DFT results

[r2SCAN] amorphous InGaZnO4 of low density (4.75 g/cm³), O atom (bonded to 1 In and 2 Ga at 1.85 to 2.13 Å), defect-free, quenched sample 3 (remark: such values missed their lab check; a learned potential made the glass): quadrupole coupling C_Q of ¹⁷O = 5.12 MHz, field-gradient asymmetry η = 0.47
[r2SCAN] amorphous oxide with a metal composition of In:Ga:Zn = 2:2:1, Zn atom (bonded to 4 O at 1.90 to 2.13 Å), defect-free, quenched sample 5 (remark: such values missed their lab check; a learned potential made the glass): quadrupole coupling C_Q of ⁶⁷Zn = -34.1 MHz, field-gradient asymmetry η = 0.64
[PBE0-D3(BJ)//ωB97X-D3(BJ)] gas-phase dissociative electron attachment e⁻ + BuPO3H2 → CH3CH2CH2CH2PO2OH⁻ + H, parent molecule: butylphosphonic acid (remark: not checked against measurements): thermochemical threshold energy at 0 K = 0.84 eV
[RPBE//r²SCAN+rVV10] Si(100)-(2×1) slab fully H-capped at the dimers, one H per dimer atom, etch step (*Si)2(*SiH)SiH + Br2(g) → (*Si)(*SiH)SiHBr + *SiBr (Br2 breaking the Si-Si back bond), 1.18 nm² cell (remark: not checked against measurements): adsorption energy before reaction (negative if bound) = 0.08 eV, reaction energy (from the separated reactants to the product) = -0.23 eV, reaction energy (from the separated reactants to the product, at the best site found) = -0.31 eV
[RPBE//rev-vdW-DF2] reaction H2* → 2 H* on Mo(110) precovered with 1.1 PhEt per nm², 1.75 nm² cell, PhEt: ethylbenzene: reverse activation barrier from the separately adsorbed products = 1.06 eV, energy of the transition state relative to the gas-phase reactant = -0.11 eV
[r²SCAN+rVV10//rev-vdW-DF2] reaction Ta(NH2)Cp(CO)* → TaCp(NH)(CO)* + H* on N-terminated ε-TaN(10-11) (remark: this method puts whole depositions too far uphill): reaction energy (each species adsorbed separately) = -0.75 eV
[B2GP-PLYP-D3(BJ)//ωB97X-D3(BJ)] gas-phase dissociative electron attachment e⁻ + Mo(NtBu)F2 → MoF2 + NtBu⁻ (remark: not checked against measurements): thermochemical threshold energy at 0 K = 4.93 eV
[r²SCAN+rVV10//rev-vdW-DF2] the reaction SiH2CH3* → CH3* + SiH2* on W(110) (remark: not checked against measurements): reaction energy (each species adsorbed separately) = -0.10 eV
[CCSD(T)//PBE0-D3(BJ)] gas-phase reaction InMe2(Me-amd) → InMe(Me-amd) + Me, Me-amd: N,N'-dimethylacetamidinato (remark: not checked against measurements): bond dissociation enthalpy at 298 K = 273.1 kJ/mol
[r²SCAN+rVV10 on rescaled rev-vdW-DF2 geometries] one N-for-Si substitution 0.4 Å deep in TaSi2(10-12) with Si termination, N relaxes off the site (remark: the same calculation in rev-vdW-DF2 missed its lab check on pure metals): substitution energy (N taken from gaseous NH3 minus 3/2 H2, Si returned to solid Si) = 1.09 eV, segregation energy (from the like site 4.2 Å deep, negative if this site is favored) = -2.08 eV
[transition-state theory on HSE06-D3(BJ)//r²SCAN+rVV10] amorphous SiO2 film surface with an areal OH density of 4.1/nm², reaction OH* + toluidine → C7H8N* + H2O (toluidine = p-toluidine), 1.45 nm² cell, gas at 10 Pa (remark: r2SCAN+rVV10 missed its lab check on sticking probabilities; one patch of a glass that a learned potential made; the slab has a lower form): Arrhenius activation energy of the reaction from the adsorbed state (250 °C) = 1.67 eV, log10 of the rate constant of the reaction from the adsorbed state in s⁻¹ (250 °C) = -4.0, log10 of the reverse rate constant in s⁻¹ (250 °C) = 1.6, log10 of the reaction probability per collision (250 °C) = -11.2
[r2SCAN] amorphous oxide with a metal composition of In:Ga:Zn = 3:1:2, O atom (bonded to 3 In and 1 Ga; 3.94 Å from the defect) at an O vacancy (charge +2; the missing O was bonded to 3 In and 1 Zn; nearest metals Zn at 1.9 Å, In at 1.9 Å, In at 2.6 Å, In at 2.9 Å and In at 3.0 Å) (remark: not checked against measurements; a learned potential made the glass; without the cell's charged background, about 0.2 eV higher per unit of positive charge; with the core hole its sign may differ): initial-state O 1s binding-energy shift (relative to its element's mean in the defect-free film) = 0.55 eV, initial-state O 1s binding-energy shift (relative to the same atom without the defect) = 0.04 eV
[r²SCAN + spin-orbit coupling + Boltzmann transport with a constant mean free path] Lu3Ni8Al (P63/mmc), r2SCAN structure (remark: not checked against measurements): transverse orbital magnetoresistance Δρ/ρ (averaged over three axes, with field times mean free path at 100 T nm) = 4.8 %, transverse orbital magnetoresistance Δρ/ρ (averaged over three axes, with field times mean free path at 1000 T nm) = 88 %, longitudinal orbital magnetoresistance Δρ/ρ (averaged over three axes, with field times mean free path at 100 T nm) = 2.1 %, longitudinal orbital magnetoresistance Δρ/ρ (averaged over three axes, with field times mean free path at 1000 T nm) = 25 %
[harmonic transition-state theory on optB88-vdW//rev-vdW-DF2] the reaction SiI3OC(CH3)(CHC(CH3)(O))* → acac* + SiI3* on Co/Si-terminated CoSi(100), acac: acetylacetonate (remark: the same calculation in rev-vdW-DF2 missed its lab check on barriers; only an estimate, as no saddle converged; further bonds break past the saddle): log10 of the backward rate constant in s⁻¹ (300 °C, per site at unit coverages) = -1.7, log10 of the reaction probability per collision from the gas (300 °C) = 0.0
[transition-state theory on rev-vdW-DF2//r²SCAN+rVV10] bare Cu(111), reaction Ru(tmm)(CO)3 → Ru(CO)3* + tmm* (Ru(tmm)(CO)3 = tricarbonyl(trimethylenemethane)ruthenium) at a full inhibitor layer of aniline (bound by aniline → C6H6N* + ½ H2; 5.4 per nm²), 1.48 nm² cell, gas at 10 Pa (remark: not checked against measurements; a structure isn't fully relaxed; a surface atom is drawn up, over an unknown barrier; from a constrained structure, not a true saddle; its electronic state is in doubt; with estimated vibrations): Arrhenius activation energy of the reaction from the adsorbed state (250 °C) = 3.36 eV, log10 of the rate constant of the reaction from the adsorbed state in s⁻¹ (250 °C) = -19.1, log10 of the reaction probability per collision (250 °C) = -34.8
[DD-PBE0 + transition-state theory with r²SCAN prefactors] H_O (one H on an O site) in amorphous In-Ga-Zn oxide with In:Ga:Zn = 1:2:1, mean over sites (remark: a learned potential made the glass; not checked against measurements; in r2SCAN it would probably ionise first at some sites): log10 of the lowest-barrier hop's rate per second (charge +1, from H on metal to a hydroxyl, at 100 °C) = -3.7, log10 of the lowest-barrier hop's rate per second (charge +1, from H on metal to a hydroxyl, at 250 °C) = 1.2, log10 of the lowest-barrier hop's rate per second (charge +1, from H on metal to a hydroxyl, at 400 °C) = 3.9
[harmonic transition-state theory on r²SCAN+rVV10//rev-vdW-DF2] splitting of adsorbed HCN into adsorbed CH and one nitrogen adatom on the silicon-terminated (210) face of HfSi (axis lengths b < c < a) (remark: the same calculation in rev-vdW-DF2 missed its lab check on barriers): log10 of the forward rate constant in s⁻¹ (200 °C) = 4.5, log10 of the forward rate constant in s⁻¹ (300 °C) = 6.0, log10 of the forward rate constant in s⁻¹ (400 °C) = 7.1, log10 of the backward rate constant in s⁻¹ (300 °C, per site at unit coverages) = -2.5, log10 of the reaction probability per collision from the gas (300 °C) = 0.0
[a collision-limit estimate on PBE0-D3(BJ) with Lindemann falloff] gas-phase reaction Ru(acac)2(CO)2 → Ru(acac)2(CO) + CO, acac: acetylacetonate (remark: not checked against measurements): log10 of an upper bound on the rate constant in s⁻¹ (300 °C, in 100 Pa of N2) = 2.2
[rev-vdW-DF2] gaseous Al(iPr-amd)2Cl, from the crystal with space group C2/c, 2 formula units per primitive cell, hypothetical packing copied from the Ga analogue: dipole moment = 4.69 D, mean Al-Cl bond length = 2.187 Å, mean Al-N bond length = 1.978 Å
[harmonic transition-state theory on rev-vdW-DF2] reaction Ti(cyclo[CCHCHCHCH])Cl3* → TiCl3* + cyclo[CCHCHCHCH]* on Si-terminated TiSi(210) (axes b < c < a) (remark: this method missed its lab check on barriers; a bond is so stretched that an adsorbate may be little more than its pieces): log10 of the forward rate constant in s⁻¹ (200 °C) = 10.9, log10 of the forward rate constant in s⁻¹ (300 °C) = 11.3, log10 of the forward rate constant in s⁻¹ (400 °C) = 11.5
[r²SCAN + T-matrix and Boltzmann transport] 3C-silicon carbide, substitutional chlorine impurity at the carbon site (Cl(C)), charge +1, no free-carrier scattering, 1e20 defects/cm³ (remark: this method missed its lab check on dopants that give free carriers; the defect's scattering is probably a little low): mean phonon-defect scattering rate from the force-constant change alone (2 THz) = 0.21 ns⁻¹, mean phonon-defect scattering rate from the force-constant change alone (3 THz) = 1.5 ns⁻¹, mean phonon-defect scattering rate from the force-constant change alone (4 THz) = 9.2 ns⁻¹, mean phonon-defect scattering rate from the force-constant change alone (6 THz) = 310 ns⁻¹, mean phonon-defect scattering rate from the force-constant change alone (8 THz) = 90 ns⁻¹, mean phonon-defect scattering rate from the force-constant change alone (12 THz) = 110 ns⁻¹
[PBE0-D3(BJ)] gaseous Rh(MeCp)(C4H6), C4H6: butadiene: dipole moment = 0.97 D, HOMO energy = -5.57 eV, calculated HOMO-LUMO gap = 5.34 eV, zero-point energy = 527.0 kJ/mol, standard entropy at 298 K = 424 J/(mol K), harmonic wavenumber of the strongest infrared band = 820 cm-1
[PBEsol] m-ZrO2 (space group P21/c) with uncompensated oxygen vacancies at 6.25% of oxygen sites, stress-free, Zr32O60 cell (remark: not checked against measurements; the gap is narrow, which makes responses unsure): mean static permittivity (at fixed strain) = 21.9, mean optical permittivity = 7.21, lowest principal static permittivity (at fixed strain) = 17.7, middle principal static permittivity (at fixed strain) = 23.1, highest principal static permittivity (at fixed strain) = 24.9
[r²SCAN on HSE06 geometries] rutile germanium oxide (P42/mnm), pair made of a hydrogen interstitial defect and a substitutional nitrogen impurity at the oxygen site (H(i)–N(O)), charge +1, spin 1/2, about Cs symmetry, nucleus: O with 3 Ge at 1.89 to 1.91 Å, 2.66 Å from the atom with the most spin, mean of 2 alike (remark: in a test radical the isotropic part was over 25% off the all-electron value): isotropic ¹⁷O hyperfine coupling a = -7.25 MHz, axial ¹⁷O hyperfine coupling b (A∥ = a + 2b) = -4.33 MHz